Simulation summary

Task: estimate the PBEsol, harmonic result for copper gallium aluminum sulfide (Cu2GaAlS4) [I-4, #82].
Answer: softest optical mode frequency at q = 0 in GGA-PBEsol (negative if unstable) 82 cm⁻¹, ω_max(Γ) (PBEsol, no NAC) 431 cm⁻¹, lowest phonon frequency at cell-doubling q-points (PBEsol, negative if imaginary) 65 cm⁻¹, PBEsol frequency of the most unstable phonon mode (negative, or 0 if no mode is unstable) 0 cm⁻¹, highest phonon frequency calculated with PBEsol 458 cm⁻¹ and PBEsol mean phonon frequency ⟨ω⟩ 235 cm⁻¹